Within LAK with a full core hole on r²SCAN geometries, an O atom (neighbours Ga at 1.93 Å (which has 6 O), Zn at 1.94 Å (5 O), In at 2.07 Å (5 O)) in amorphous form of InGaZnO$_{4}$ (quenched, defect-free, sample ID 5, 1 eV broadening applied, energy calibrant: measured ZnO peak) (remark: not checked against measurements; a learned potential made the glass) is found to have an O K-edge XAS peak cross-section (1st of 3 peaks) of 1.08 Mb, a peak absorption cross section at the oxygen K edge (2nd peak out of 3) of 0.68 Mb and a peak absorption cross section σ$_{peak}$ at the oxygen K edge (3rd peak out of 3) of 0.38 Mb.
An O atom (neighbours Ga at 1.90 Å (which has 4 O), Zn at 1.99 Å (4 O), Zn at 2.05 Å (5 O), Zn at 2.21 Å (4 O)) in In-Ga-Zn oxide (amorphous, 1:3:6 metal atomic ratio) (quenched, defect-free, sample ID 3, 1 eV broadening applied, energy calibrant: measured ZnO peak) was studied in r²SCAN with half a core hole (remark: not checked against measurements; a learned potential made the glass), where its O K-edge XAS peak cross-section (1st of 4 peaks) equals 1.49 Mb, its peak absorption cross section at the oxygen K edge (2nd peak out of 4) equals 0.76 Mb, its peak absorption cross section σ$_{peak}$ at the oxygen K edge (3rd peak out of 4) equals 0.50 Mb and its O K-edge XAS intensity at the top of peak 4 of 4 (as a cross section) equals 0.60 Mb.
Within LAK with a full core hole on r²SCAN geometries, an O atom (of a hydroxyl; neighbours Zn at 2.03 Å (which has 4 O), Zn at 2.05 Å (5 O), In at 2.26 Å (5 O); H at 0.979 Å; 0.98 Å from the defect) at interstitial H (charge +1; as a hydroxyl; nearest metals Zn at 2.3 Å, Zn at 2.4 Å, Zn at 2.4 Å, In at 2.5 Å and Ga at 3.0 Å) in In-Ga-Zn oxide (amorphous, 4:2:3 metal atomic ratio) (spectrum broadened by 1 eV, photon energies calibrated using the experimental ZnO peak) (remark: not checked against measurements; a learned potential made the glass) is found to have an O K-edge XAS peak cross-section (1st of 2 peaks) of 1.57 Mb and a peak absorption cross section at the oxygen K edge (2nd peak out of 2) of 0.45 Mb.
An O atom (neighbours Ga at 1.84 Å (which has 4 O), Ga at 1.84 Å (4 O), Zn at 2.00 Å (4 O)) in In-Ga-Zn oxide (amorphous, 1:3:2 metal atomic ratio) (sample from quench run 1, no defects, structurally rearranged to lower energy, line broadening of 1 eV, absolute energy scale set by the measured peak of ZnO) was studied in r²SCAN with half a core hole (remark: not checked against measurements; a learned potential made the glass), where its O K-edge XAS cross section at the maximum of the sole peak equals 1.40 Mb.
Within r²SCAN with half a core hole, an O atom (of a hydroxyl; neighbours Zn at 2.00 Å (which has 4 O), In at 2.18 Å (6 O); H at 0.976 Å; 0.98 Å from the defect) at interstitial H (charge +1; as a hydroxyl; nearest metals Zn at 2.4 Å, Zn at 2.4 Å, In at 2.7 Å, In at 3.4 Å and Ga at 3.5 Å) in In-Ga-Zn oxide (amorphous, 2:2:1 metal atomic ratio) (spectrum broadened by 1 eV, photon energies calibrated using the experimental ZnO peak) (remark: not checked against measurements; a learned potential made the glass) is found to have an O K-edge XAS peak cross-section (1st of 2 peaks) of 1.53 Mb and a peak absorption cross section at the oxygen K edge (2nd peak out of 2) of 0.41 Mb.
Within r²SCAN with a full core hole, an O atom (of a hydroxyl; neighbours Ga at 1.87 Å (which has 4 O), Ga at 1.94 Å (6 O); H at 1.007 Å; 1.01 Å from the defect) at interstitial H (charge +1; as a hydroxyl; nearest metals Ga at 2.3 Å, In at 2.4 Å, Ga at 2.5 Å, Ga at 2.8 Å and In at 3.0 Å) in In-Ga-Zn oxide (amorphous, 2:1:1 metal atomic ratio) (spectrum broadened by 1 eV, photon energies calibrated using the experimental ZnO peak) (remark: not checked against measurements; a learned potential made the glass) is found to have an O K-edge XAS peak cross-section (1st of 2 peaks) of 1.16 Mb and a peak absorption cross section at the oxygen K edge (2nd peak out of 2) of 1.33 Mb.
An O atom (neighbours Zn at 1.89 Å (which has 3 O), In at 2.18 Å (5 O), In at 2.27 Å (5 O), In at 2.27 Å (5 O); 2.61 Å from the defect) at an O vacancy (charge +2; the missing O was bonded to 2 In and 2 Zn; nearest metals Zn at 2.3 Å, In at 2.6 Å, Zn at 2.8 Å, In at 2.8 Å and Ga at 3.1 Å) in In-Ga-Zn oxide (amorphous, 5:1:3 metal atomic ratio) (spectrum broadened by 1 eV, photon energies calibrated using the experimental ZnO peak) was studied in LAK with a full core hole on r²SCAN geometries (remark: not checked against measurements; a learned potential made the glass; includes a lasting rearrangement of the glass), where its O K-edge XAS peak cross-section (1st of 3 peaks) equals 1.23 Mb, its peak absorption cross section at the oxygen K edge (2nd peak out of 3) equals 0.74 Mb and its peak absorption cross section σ$_{peak}$ at the oxygen K edge (3rd peak out of 3) equals 0.47 Mb.
Within r²SCAN with a full core hole, an O atom (neighbours In at 2.06 Å (which has 5 O), In at 2.16 Å (6 O), In at 2.19 Å (6 O), In at 2.32 Å (6 O)) in amorphous indium gallium oxide with an atomic In:Ga ratio of 3:1 (quenched, defect-free, sample ID 2, 1 eV broadening applied, energy calibrant: measured ZnO peak) (remark: not checked against measurements; a learned potential made the glass) is found to have an O K-edge XAS peak cross-section (1st of 3 peaks) of 1.11 Mb, a peak absorption cross section at the oxygen K edge (2nd peak out of 3) of 0.71 Mb and a peak absorption cross section σ$_{peak}$ at the oxygen K edge (3rd peak out of 3) of 0.61 Mb.
Within r²SCAN with a full core hole, an O atom (neighbours Ga at 1.87 Å (which has 4 O), Zn at 1.99 Å (3 O), Zn at 2.14 Å (4 O), In at 2.17 Å (6 O)) in In-Ga-Zn oxide (amorphous, 1:1:2 metal atomic ratio) (quenched, defect-free, sample ID 2, 1 eV broadening applied, energy calibrant: measured ZnO peak) (remark: not checked against measurements; a learned potential made the glass) is found to have an O K-edge XAS peak cross-section (1st of 2 peaks) of 1.15 Mb and a peak absorption cross section at the oxygen K edge (2nd peak out of 2) of 1.07 Mb.
An O atom (neighbours Ga at 1.84 Å (which has 4 O), Ga at 1.89 Å (4 O), Ga at 2.01 Å (6 O)) in amorphous form of Ga$_{2}$O$_{3}$ (quenched, defect-free, sample ID 3, 1 eV broadening applied, energy calibrant: measured ZnO peak) was studied in r²SCAN with a full core hole (remark: not checked against measurements; a learned potential made the glass), where its O K-edge XAS peak cross-section (1st of 4 peaks) equals 1.08 Mb, its peak absorption cross section at the oxygen K edge (2nd peak out of 4) equals 0.95 Mb, its peak absorption cross section σ$_{peak}$ at the oxygen K edge (3rd peak out of 4) equals 0.91 Mb and its O K-edge XAS intensity at the top of peak 4 of 4 (as a cross section) equals 0.37 Mb.
Within r²SCAN with half a core hole, an O atom (neighbours Ga at 1.85 Å (which has 4 O), Zn at 2.01 Å (4 O), Zn at 2.01 Å (5 O), Zn at 2.03 Å (4 O)) in In-Ga-Zn oxide (amorphous, 1:1:4 metal atomic ratio) (quenched, defect-free, sample ID 4, 1 eV broadening applied, energy calibrant: measured ZnO peak) (remark: not checked against measurements; a learned potential made the glass) is found to have an O K-edge XAS peak cross-section (1st of 2 peaks) of 1.12 Mb and a peak absorption cross section at the oxygen K edge (2nd peak out of 2) of 1.23 Mb.
Within r²SCAN with a full core hole, an O atom (neighbours Zn at 2.02 Å (which has 4 O), In at 2.11 Å (6 O), In at 2.14 Å (6 O), In at 2.19 Å (6 O)) in amorphous indium zinc oxide with an atomic In:Zn ratio of 1:1 (quenched, defect-free, sample ID 3, 1 eV broadening applied, energy calibrant: measured ZnO peak) (remark: not checked against measurements; a learned potential made the glass) is found to have an O K-edge XAS cross section at the maximum of the sole peak of 0.97 Mb.
Within r²SCAN with half a core hole, an O atom (neighbours Zn at 1.97 Å (which has 4 O), Zn at 1.97 Å (4 O), In at 2.08 Å (5 O), Zn at 2.19 Å (5 O)) in amorphous In-Ga-Zn oxide (In:Ga:Zn = 5:1:6) (defect-free, quenched sample 2, 1 eV broadening, energy scale calibrated to ZnO's measured peak) (remark: not checked against measurements; a learned potential made the glass) is found to have an O K-edge XAS peak cross-section (1st of 5 peaks) of 0.78 Mb, a peak absorption cross section at the oxygen K edge (2nd peak out of 5) of 0.78 Mb, a peak absorption cross section σ$_{peak}$ at the oxygen K edge (3rd peak out of 5) of 1.08 Mb, an O K-edge XAS intensity at the top of peak 4 of 5 (as a cross section) of 0.64 Mb and an O K-edge XAS intensity at the top of peak 5 of 5 (as a cross section) of 0.43 Mb.
An O atom (neighbours Ga at 1.91 Å (which has 4 O), Zn at 2.00 Å (4 O), Zn at 2.07 Å (4 O), In at 2.27 Å (5 O)) in amorphous In-Ga-Zn oxide (In:Ga:Zn = 3:1:2) (defect-free, quenched sample 3, rearranged to a lower form, 1 eV broadening, energy scale calibrated to ZnO's measured peak) was studied in r²SCAN with a full core hole (remark: not checked against measurements; a learned potential made the glass), where its O K-edge XAS peak cross-section (1st of 3 peaks) equals 1.10 Mb, its peak absorption cross section at the oxygen K edge (2nd peak out of 3) equals 1.05 Mb and its peak absorption cross section σ$_{peak}$ at the oxygen K edge (3rd peak out of 3) equals 0.53 Mb.
An O atom (neighbours Ga at 1.88 Å (which has 4 O), In at 2.21 Å (6 O), In at 2.22 Å (6 O), In at 2.36 Å (6 O)) in amorphous indium gallium oxide with an atomic In:Ga ratio of 1:1 (quenched, defect-free, sample ID 3, 1 eV broadening applied, energy calibrant: measured ZnO peak) was studied in r²SCAN with half a core hole (remark: not checked against measurements; a learned potential made the glass), where its O K-edge XAS peak cross-section (1st of 2 peaks) equals 1.46 Mb and its peak absorption cross section at the oxygen K edge (2nd peak out of 2) equals 1.05 Mb.
An O atom (neighbours Ga at 1.90 Å (which has 4 O), In at 2.22 Å (6 O), In at 2.32 Å (6 O)) in In-Ga-Zn oxide (amorphous, 3:1:1 metal atomic ratio) (quenched, defect-free, sample ID 4, 1 eV broadening applied, energy calibrant: measured ZnO peak) was studied in LAK with a full core hole on r²SCAN geometries (remark: not checked against measurements; a learned potential made the glass), where its O K-edge XAS peak cross-section (1st of 3 peaks) equals 1.33 Mb, its peak absorption cross section at the oxygen K edge (2nd peak out of 3) equals 0.75 Mb and its peak absorption cross section σ$_{peak}$ at the oxygen K edge (3rd peak out of 3) equals 0.43 Mb.
Within r²SCAN with half a core hole, an O atom (neighbours Ga at 1.83 Å (which has 4 O), In at 2.10 Å (5 O), In at 2.14 Å (5 O)) in amorphous In-Ga-Zn oxide (In:Ga:Zn = 4:1:1) (defect-free, quenched sample 2, 1 eV broadening, energy scale calibrated to ZnO's measured peak) (remark: not checked against measurements; a learned potential made the glass) is found to have an O K-edge XAS peak cross-section (1st of 2 peaks) of 0.67 Mb and a peak absorption cross section at the oxygen K edge (2nd peak out of 2) of 1.10 Mb.
An O atom (neighbours In at 2.05 Å (which has 4 O), In at 2.07 Å (5 O), In at 2.08 Å (5 O)) in amorphous form of In$_{2}$O$_{3}$ (quenched, defect-free, sample ID 2, 1 eV broadening applied, energy calibrant: measured ZnO peak) was studied in r²SCAN with a full core hole (remark: not checked against measurements; a learned potential made the glass), where its O K-edge XAS peak cross-section (1st of 4 peaks) equals 0.86 Mb, its peak absorption cross section at the oxygen K edge (2nd peak out of 4) equals 0.70 Mb, its peak absorption cross section σ$_{peak}$ at the oxygen K edge (3rd peak out of 4) equals 0.76 Mb and its O K-edge XAS intensity at the top of peak 4 of 4 (as a cross section) equals 0.37 Mb.
Within r²SCAN with half a core hole, an O atom (neighbours Zn at 1.96 Å (which has 4 O), Zn at 1.98 Å (4 O), Zn at 2.00 Å (4 O), Zn at 2.00 Å (4 O)) in amorphous indium zinc oxide with an atomic In:Zn ratio of 1:3 (quenched, defect-free, sample ID 4, 1 eV broadening applied, energy calibrant: measured ZnO peak) (remark: not checked against measurements; a learned potential made the glass) is found to have an O K-edge XAS peak cross-section (1st of 4 peaks) of 1.16 Mb, a peak absorption cross section at the oxygen K edge (2nd peak out of 4) of 1.10 Mb, a peak absorption cross section σ$_{peak}$ at the oxygen K edge (3rd peak out of 4) of 0.52 Mb and an O K-edge XAS intensity at the top of peak 4 of 4 (as a cross section) of 0.42 Mb.